Calculated properties

| Crystal | Space group | Case | Method | Remark | Result |
|---|---|---|---|---|---|
| HfSi | Pnma | (111) facet, outer planes as cut: Hf/Si/Hf/Si at depths of 0.0/0.3/0.4/1.1 Å, axes: 6.9 × 3.8 × 5.2 Å | RPBE//rev-vdW-DF2 | not checked against measurements | E_surf 2.06 J/m^2 |
| IrSi | Pnma | (010) facet, axes: 5.6 × 3.3 × 6.3 Å | RPBE//rev-vdW-DF2 | not checked against measurements | E_surf 1.70 J/m^2 |
| freestanding (101)-oriented tetragonal Hf0.5Zr0.5O2 (P42/nmc) thin film with a thickness of 5 cation layers | - | orientation referred to a 3.6 Å × 3.6 Å × 5.2 Å cell, cation planes alternately Hf and Zr, 4 surface O replaced 1:1 with NH per 45 Å² on each face | LDA on r²SCAN+rVV10 geometries | not checked against measurements | E_surf (mean of both faces, relative to the crystal and free NH3 and H2O at 0 K) 2.91 J/m^2; ΔE vs. bulk m-phase (P21/c) and free NH3 and H2O at 0 K 904.3 meV per cation; bulk energy difference ΔE, parent phase minus monoclinic (P21/c) phase 84.7 meV per cation; ΔE_rxn of the bare slab with NH3, evolving H2O, per O exchanged for NH (negative if exothermic) 1.033 eV |
| a free-standing (100) film of 6 cation layers cut from polar orthorhombic (Pca21) HfO2 | - | polar axis c, with 1 NH3 taken up on each face per 25 Å² cell | LDA on r²SCAN+rVV10 geometries | not checked against measurements | E_surf (mean of both faces, relative to the crystal and free NH3 at 0 K) 0.81 J/m^2; energy with respect to the bulk monoclinic (P21/c) phase and isolated NH3 at 0 K 260.3 meV per cation; bulk energy difference ΔE, parent phase minus monoclinic (P21/c) phase 48.6 meV per cation; ΔE per adsorbed NH3 with respect to the clean film (negative when adsorption is favored) -1.745 eV |
| NbSi2 | P6_422 | (10-11) facet, outer planes as cut: Si/Si/Si/Si at depths of 0.0/0.6/0.7/1.3 Å | r²SCAN+rVV10//rev-vdW-DF2 | not checked against measurements | E_surf (at mid-range chemical potentials) 2.43 J/m^2 |
| unsupported (100) nanosheet of 2 cation layers taken from the θ polymorph of Al2O3 (C2/m) | - | indexed with a = 11.8 Å, b = 2.9 Å, c = 5.6 Å, no adsorbates | one-shot HSE06 on r²SCAN+rVV10 orbitals and geometries | not checked against measurements | E_surf (mean of both faces) 0.62 J/m^2; energy relative to the bulk α (corundum, R-3c) phase 361.2 meV per cation; energy of the crystal that it was cut from relative to the bulk α (corundum, R-3c) phase 45.1 meV per cation |
| VAl3 | I4/mmm | (110) surface, outer planes as cut: Al2/AlV/Al2/AlV at depths of 0.0/1.3/2.7/4.0 Å, axes: 3.8 × 3.8 × 8.3 Å | optB88-vdW//rev-vdW-DF2 | not checked against measurements | E_surf (at mid-range chemical potentials) 1.37 J/m^2 |
| freestanding (01-12)-oriented α-Ga2O3 (corundum structure, R-3c) film 10 cation layers thick | - | indexed with a = 5.0 Å, b = 5.0 Å, c = 13.4 Å, no adsorbates | LDA on r²SCAN+rVV10 geometries | not checked against measurements | E_surf (mean of both faces) 1.60 J/m^2; energy relative to the bulk β (C2/m) phase 258.9 meV per cation; energy of the crystal that it was cut from relative to the bulk β (C2/m) phase -6.1 meV per cation; abs. face-to-face vacuum-level offset 0.00 eV |
| Mo3Si | Pm-3n | (210) facet, outer planes as cut: Mo/Si/Mo/Mo4Si at depths of 0.0/0.5/1.1/1.6 Å | optB88-vdW//rev-vdW-DF2 | not checked against measurements | E_surf (at mid-range chemical potentials) 2.73 J/m^2 |
| substrate-free ZrO2 film with a thickness of 8 cation layers, cut parallel to the (011) plane of the polar Pca21 crystal | - | 4 adsorbed H2O per face in a 38 Å² cell, negative face given 1 H⁺ taken from the positive face, polar direction c | LDA on r²SCAN+rVV10 geometries | not checked against measurements | E_surf (mean of both faces, relative to the crystal and free H2O at 0 K) -0.96 J/m^2; energy with respect to the bulk monoclinic (P21/c) phase and isolated H2O at 0 K -242.8 meV per cation; bulk energy difference ΔE, parent phase minus monoclinic (P21/c) phase 40.1 meV per cation |
| CuAl | C2/m | (100) facet, outer planes as cut: Cu/Al/Al/Cu at depths of 0.0/0.1/0.5/1.3 Å, axes: 12.1 × 4.1 × 6.9 Å | r²SCAN+rVV10//rev-vdW-DF2 | not checked against measurements | E_surf 1.68 J/m^2 |
| TiSi2 | Fddd | (131) facet, outer planes as cut: TiSi2/TiSi/Si/TiSi2 at depths of 0.0/1.7/1.8/2.3 Å, axes: 4.8 × 8.3 × 8.5 Å | rev-vdW-DF2 | not checked against measurements; the surface reconstructs far from this termination | E_surf 2.29 J/m^2 |
| cubic AlN (110) slab model (rock salt, Fm-3m, 6 cation layers, no substrate) | - | clean surface | LDA on r²SCAN+rVV10 geometries | not checked against measurements | E_surf (mean of both faces) 3.57 J/m^2; ΔE vs. bulk WZ (P63mc) 1040.8 meV per cation; energy of the crystal that it was cut from relative to the bulk wurtzite (P63mc) phase 188.1 meV per cation; abs. face-to-face vacuum-level offset 0.00 eV |
| freestanding (110)-oriented rutile TiO2 (P42/mnm) film 6 cation layers thick | - | clean surface | LDA on r²SCAN+rVV10 geometries | not checked against measurements | E_surf (mean of both faces) 0.81 J/m^2; abs. face-to-face vacuum-level offset 0.00 eV |
| free-standing (110)-cut slab of CaF₂-type CeO2 (Fm-3m) containing 8 cation planes | - | 42 Å² surface cell, 4 HF added to each of the top and bottom faces | one-shot HSE06 on r²SCAN+rVV10 orbitals and geometries | not checked against measurements | E_surf (mean of both faces, relative to the crystal and free HF at 0 K) -0.95 J/m^2; energy relative to the bulk cubic (fluorite, Fm-3m) phase and free HF at 0 K -308.8 meV per cation; ΔE per adsorbed HF with respect to the clean film (negative when adsorption is favored) -1.373 eV |
| NbAl3 | I4/mmm | (211) surface, outer planes as cut: Al/Nb/Al/Al at depths of 0.0/0.4/0.8/1.3 Å, axes: 3.8 × 3.8 × 8.6 Å | r²SCAN+rVV10//rev-vdW-DF2 | not checked against measurements | E_surf (at mid-range chemical potentials) 2.50 J/m^2 |